DFT results

rev-vdW-DF2 gives CH3CH2SH(ads) on the clean (110) face of IrO2 (non-dissociative adsorption, θ = 0.83 nm⁻²) (remark: the thin slab distorts; at best metastable, as a reacted form is lower in r2SCAN+rVV10) a shortest adsorbate–surface S–Ir distance of 2.32 angstrom.